Calculations on an O atom (bonded to 1 In and 2 Ga at 1.84 to 2.10 Å) in amorphous InGaZnO4 with a low mass density of 5.24 g cm⁻³ (non-defective cell, melt-quench realization 7) with HSE06 on r2SCAN geometries (remark: such values missed their lab check; a learned potential made the glass) yield a quadrupole coupling C_Q of ¹⁷O of 5.01 MHz.